{"compound": "trigonal Sr₃Ag₂Mg₂P₄", "space_group": "P3̄m1", "system": "(101̄0) plane strained biaxially by +2%", "method": "r2SCAN", "strain energy per atom [meV atom⁻¹]": 6.807, "avg. in-plane stress (+ = tension) [GPa]": 2.259}
{"compound": "tetragonal Li₄OBr₂", "space_group": "I4/mmm", "system": "uniaxial strain ∥ [110]: +0.75%", "method": "r2SCAN", "strain energy per atom [meV atom⁻¹]": 0.173, "applied uniaxial stress (σ > 0 for tension) [GPa]": 0.489}